At the r2SCAN+rVV10 level, BiMnRhSe4 (Pnma) shows a volume per atom of 21.7 A^3/atom.
According to r2SCAN, CaMg₂Te₃ (Cmc2₁) has a volumetric mass density of 3.54 g/cc and a crystal binding energy relative to isolated atoms of 3.31 eV/atom.